Computed values

An O atom (bonded to 2 In and 2 Ga; 3.36 Å from the defect) at interstitial H (charge +1; as a hydroxyl; nearest metals Zn at 2.3 Å, Zn at 2.4 Å, In at 2.7 Å, In at 2.8 Å and Ga at 2.9 Å) in a-InGaZnO (In:Ga:Zn = 4:2:3) was studied in HSE06 on r²SCAN geometries (remark: such values missed their lab check; a learned potential made the glass; the structure isn't a minimum in HSE06; includes a lasting rearrangement of the glass), where its C_Q (e²qQ/h) of ¹⁷O equals 3.29 MHz.
Within rev-vdW-DF2, the reaction (Cp)* → cyclo[CCHCHCHCH]* + H* on Ni-terminated δ-Ni2Si(100) (axes b < a < c) (remark: this method missed its lab check) is found to have an energy barrier for the surface reaction from the adsorbed initial state of 1.02 eV.
Within PBEsol ΔSCF on r²SCAN+rVV10 geometries, a surface Zn atom (bonded to 3 O, and to I of the adsorbate; 0.8 Å below the adsorbate-free surface's top heavy atom) beside reacted SiH2I2 (split into SiH2 (on O), I (on Zn) and I (on In)) on a-InGaZnO4 with OH coverage of 6.9 nm⁻² (surface coverage 0.86 nm⁻²) (remark: its lab check passed, but had no case like this; one small patch, and a learned potential made the glass; the surface is metastable, as it has a lower form; its calibration, in a metal, may not carry over; other products may be lower) is found to have a Zn 2p3/2 core ionization energy (relative to the vacuum level of the surface with no adsorbate, calibrated using one experimental peak) of 1026.26 eV.
Within LAK, orthorhombic Hg11K3 in Immm (relaxed using the r2SCAN functional, a the shortest axis and c the longest) is found to have a G/A (ballistic) across (111) of 0.253 ×10¹⁵ S/m².
The reaction [C7H5O2]* + MoCl5 → Cl* + [C7H5O2]MoCl4 at a full inhibitor layer of benzoic acid (bound by PhCOOH + NH2* → C7H5O2* + NH3; 4.3 per nm²), less one molecule per cell, on amorphous Si3N4 with 4.3 NH2 and 4.3 NH per nm² (1.16 nm² cell) was studied in r²SCAN+rVV10 (remark: one patch of a glass that a learned potential made; the slab has a lower form), where its dTS(Mo–O), reacting atoms equals 2.19 Å, its dTS(Cl–Si), reacting atoms equals 2.37 Å, its dTS(Mo–Cl), reacting atoms equals 2.41 Å and its dTS(O–Si), reacting atoms equals 2.13 Å.
CH3OH adsorbed on Al/Ir-terminated IrAl(110) was studied in rev-vdW-DF2, where its adsorption-induced change in zero-point energy equals 0.05 eV, its q_ads (Bader) equals -0.10 e, its work function change upon adsorption at one adsorbate per 1.02 nm² equals -0.89 eV and its highest harmonic vibrational frequency of the adsorbate equals 3471 1/cm.
The reaction [C4H10O2Si]H* + Ru(EtCp)2 → [C4H10O2Si]Ru(EtCp)* + EtCpH (Ru(EtCp)2 = bis(ethylcyclopentadienyl)ruthenium) at a full inhibitor layer of butyltrihydroxysilane (bound by Si(nBu)(OH)3 + H* → SiC4H11O2* + H2O; 2.8 per nm²) on amorphous SiO2 with 4.1×10¹⁴ OH/cm² (A = 1.45 nm² per cell) was studied in HSE06-D3(BJ)//r²SCAN+rVV10 (remark: not checked against measurements; one patch of a glass that a learned potential made; the slab has a lower form), where its TS energy relative to separated reactants equals 1.29 eV, its energy barrier with respect to the adsorbed state equals 2.17 eV, its reaction energy from the separated reactants to the adsorbed products equals 0.49 eV and its ΔE_rxn (separated reactants → separated products) equals 1.89 eV.
Ru at the Σ5 (001) twist boundary in face-centred cubic Cu (1 solute atom per 0.64 nm²) was studied in r2SCAN (remark: not checked against measurements), where its free-surface segregation energy, ΔE_seg^FS, relative to substitutional solute in bulk Cu, for the lowest-energy site on either fracture surface (negative = segregation favored) equals -0.06 eV.
Within PBEsol (partly with r²SCAN force constants) + T-matrix and Boltzmann transport, Pb substituting for Al in wurtzite aluminum nitride (direction-averaged, q = -1, n_def = 1e20 cm⁻³, carrier-phonon scattering not included) (remark: the same calculation in r2SCAN missed its lab check on dopants that give free carriers) is found to have a κL (300 K, defect mass perturbation only) of 110 W/m·K.
the reaction Ir(C2H4)* → Ir* + C2H4* on Ir(111) was studied in RPBE//rev-vdW-DF2, where its energy barrier for the surface reaction from the adsorbed initial state equals 1.48 eV.
Within r²SCAN+rVV10 on rescaled rev-vdW-DF2 geometries, one N dopant at a first-layer Rh lattice site of the Rh(110) slab (relaxed N position: off-site) (remark: the same calculation in rev-vdW-DF2 missed its lab check on pure metals; metastable, as the impurity lies lower away from the site) is found to have a ΔE for host + NH3(g) → host with N in place of one Rh + 3/2 H2(g) + Rh(s) of 1.40 eV and an energy of segregation from the corresponding site 5.2 Å deep to this site (negative if favorable) of -2.14 eV.
Pd migration by the vacancy mechanism in NiAl in Pm-3m (on Al's site, paired with a vacancy of Al, rich limits set by the pure elements or spontaneous vacancies, ignoring other compounds) was studied in RPBE on r²SCAN geometries (remark: the same calculation in r2SCAN missed its lab check; an upper bound; diffusion in real samples may be far faster), where its activation energy for diffusion including vacancy formation in the nickel-rich limit equals 2.53 eV and its activation energy for diffusion including vacancy formation in the aluminum-rich limit equals 3.57 eV.
The reaction Si-CH3 + NH3 → Si-NH2 + CH4 of one molecule with one Si-CH3 bond in low-k organosilicate glass (SiCOH) with a 1:3 CH3:Si ratio (Si30C10O55H30 supercell) (one bond selected for low ETS, r = 1.84 Å, θ(Si–C–X) = 107°/113°/114°, nearest neighbors of attacked Si: 3 O and 1 C, of leaving C: 3 H and 1 Si) was studied in PBE0-D3(BJ) on r²SCAN+rVV10 geometries (remark: the same calculation in r2SCAN+rVV10 missed its lab check on reaction energies; the glass is a bond-switching model), where its reaction energy E_rxn (w.r.t. the isolated molecule and bare glass, by-product outgassed, negative if downhill) equals -0.70 eV.
Within DD-RSH-CAM + a hydrogenic model with r²SCAN's band mass, Br substituting for Se in zinc-blende ZnSe (remark: this method missed its lab check) is found to have a trap level Et − Ev (+/0) of 3.06 eV and a donor ionization energy (+/0) of 0.02 eV.
gaseous V(OiPr)2⁻ (triplet, anion of: diisopropoxovanadium) was studied in ωB97M-V//ωB97X-D3(BJ), where its quintet–triplet electronic energy gap (EQ − ET) equals 0.50 eV.
A F interstitial complexed with a H interstitial in monoclinic hafnia in P21/c (charge 0, atom: O with 1 H at 0.97 Å, 3 Hf at 2.19 to 2.35 Å, 1 F at 2.24 Å and 2 O at 2.50 to 2.68 Å, 1.0 Å from the defect) was studied in HSE06 ΔSCF on r²SCAN geometries (remark: such values missed their lab check), where its O 1s BE shift referenced to the same crystallographic site in the pristine host equals 1.94 eV and its O 1s core-level shift with respect to the site-averaged pristine bulk value equals 1.68 eV.